First-principles data

* In$_3$Ga$_4$P$_6$As in Imm2, Si$_{P}$ center (site 3 of 6), 1 out of 12: LDA (remark: doubtful: it includes the strain energy of another functional's geometry) substitution energy E$_{sub}$ 1.63 eV
* pyrite-type ruthenium dioxide, Ag$_{Ru}$ center, 1 out of 8: LAK (remark: doubtful: it includes the strain energy of another functional's geometry) substitution energy E$_{sub}$ 3.36 eV
* In8N3As5 in I-4m2, Te substituting for As (site 2 of 2), 1 in 10: r2SCAN substitution energy E$_{sub}$ -0.06 eV
* Pt$_3$In$_2$ in P6$_3$/mmc, Al$_{In}$ center (site 1 of 3), 1 out of 16: PBEsol substitution energy E$_{sub}$ -0.82 eV
* Ti$_7$Bi in I4/mmm, Sc$_{Ti}$ center (next to 4 Bi and 8 Ti), 1 out of 28: SevenNet-0 (machine-learned potential) substitution energy E$_{sub}$ -0.23 eV
* Ga7NP3As3 in Cm, Si substituting for P (site 2 of 3), 1 in 9: r2SCAN substitution energy E$_{sub}$ 1.91 eV
* Cs$_2$PdH$_2$ in I4/mmm, Sr$_{Cs}$ center, 1 out of 10: PBEsol substitution energy E$_{sub}$ -0.47 eV
* K2SiP2 in Ibam, Ge substituting for Si, 1 in 6: revTPSS (remark: doubtful: it includes the strain energy of another functional's geometry) substitution energy E$_{sub}$ 0.54 eV